Simulation summary

amorphous In-Ga oxide (In:Ga = 1:1), Ga atom (bonded to 4 O at 1.83 to 1.88 Å) (the higher in coupling of 2 such), defect-free, quenched sample 6
functional: HSE06 on r2SCAN geometries
remark: such values missed their lab check; a learned potential made the glass
quadrupole coupling C_Q of ⁷¹Ga: 27.0 MHz

wurtzite AlN with Sr on 25% of the cation sites and Ge on 25% of the cation sites, stress-free, one quasi-random Al24Sr12Ge12N48 cell
functional: r2SCAN+rVV10
volume per cation site: 25.41 Å³
c/a ratio: 1.573
mean internal parameter u: 0.3877

amorphous Si3N4 surface terminated with 4.3 NH2 and 4.3 NH per nm², etch step (*N)2(*NH)SiF + HF(g) → (*N)(*NH)SiF2 + *NH (HF breaking the Si-N back bond (to *N)), at the Si that starts bonded to F at 1.61, N at 1.70, N at 1.78 and N at 1.82 Å, whose 1.78 Å bond breaks, 1.16 nm² cell
functional: rev-vdW-DF2//r2SCAN+rVV10
remark: not checked against measurements; one patch of a glass that a learned potential made; one site of one small amorphous model; the surface is metastable, as it has a lower form
reaction energy (from the separated reactants to the product, at the best site found): -1.89 eV

amorphous InGaO_x (In/Ga = 3/1), O atom (bonded to 2 In and 1 Ga; 3.40 Å from the defect) at an O vacancy (charge 0; the missing O was bonded to 2 In and 1 Ga; nearest metals In at 1.6 Å, Ga at 1.6 Å, In at 2.3 Å, In at 3.2 Å and Ga at 3.5 Å)
functional: HSE06 on r2SCAN geometries
remark: such values missed their lab check; a learned potential made the glass
quadrupole coupling C_Q of ¹⁷O: 4.38 MHz